Ta3V3Si2 [R32]
functional: MS1
enthalpy of formation: -0.3 eV per atom